DFT results

Crystal & Space group & Theory & Remark & Magnetization M [μB/atom] \\
\hline
Mg$_2$Sr$_2$Li$_5$O$_2$F$_9$ & Cmcm & DFT-r2SCAN & - & 0.00 \\
WLi$_2$SiN$_4$ & I-4 & DFT-r2SCAN & - & 0.00 \\
Be$_4$MgSe$_5$ & Cmc2$_1$ & r2SCAN+rVV10 & - & 0.00 \\
AlCrB & Cmcm & DFT-r2SCAN & - & 0.00 \\
Nd$_4$TlRb$_3$Te$_8$ & R-3m & r2SCAN+rVV10 & 4f moments left out & 0.00 \\
beta-indium sesquiselenide & - & optB86b-vdW & - & 0.00 \\
Be$_2$Zr & P6/mmm & DFT-r2SCAN & - & 0.00 \\
tetragonal molybdenum(IV) oxide & - & r2SCAN+U & - & 0.67 \\
Ga$_2$Rh$_3$La & P6/mmm & DFT-r2SCAN & - & 0.00 \\
Ca2(O2)F2 & P-3m1 & r2SCAN+rVV10 & - & 0.00 \\
Cs3KPd2C4 & Cm & DFT-r2SCAN & - & 0.00 \\
K$_2$Cs$_2$Se & R-3m & DFT-r2SCAN & - & 0.00 \\
CuYO$_3$ & Pnma & r2SCAN+U+rVV10 & - & 0.00 \\
Zn$_5$SeS$_4$ & I-4m2 & DFT-HSE06 & - & 0.00 \\
In$_3$Se$_4$ & P1 & r2SCAN+rVV10 & - & 0.00 \\
AgCuGa2O4 & P-6m2 & DFT-r2SCAN & - & 0.00 \\